r2SCAN with HSE06 band edges run on TlAlSiO4 (Pnma), interstitial H finished: (1+/1-) charge transition level above the VBM = 4.00 eV, (1+/1-) charge transition level below the CBM = 0.83 eV
r2SCAN+rVV10 run on Cs2MgCl4 (Pnma), (001) surface, ending in Cs over 2 Cl, from the bulk band edges finished: IP = 6.76 eV